| Crystal | System | Theory | Calculated minimum vertical band gap [eV] |
|---|---|---|---|
| GeBiSbTe4 | sheet, +2% uniaxial strain in its plane, at right angles to a shortest lattice vector, other dimensions held | DFT-PBEsol | 0.449 |